DFT results

| formula | system | theory | remark | stable charge state at the VBM of amorphous HfO2 [e] | stable charge state with the Fermi level at the conduction band minimum of a-HfO2 [e] |
|---|---|---|---|---|---|
| Al_Hf defect near the interface between amorphous HfO2 and the amorphous Al2O3 beneath it | 5.5 Å into the amorphous HfO2 from interface 2, at a site bonded to 6 O | TASK | one site in one model; shallow levels aren't counted | 1 | -1 |
| near-interface O vacancy with 2 N substituted for 2 O beside it, for amorphous HfO2 on amorphous SiO2 | 0.3 Å into the amorphous HfO2 from interface 1 | DFT-HSE06 | one site in one model; shallow levels aren't counted; involves a charge at which two N have bonded as N2 or its anion; the defect moves or rebonds away from this site; includes a wider rearrangement of the stack | 6 | -2 |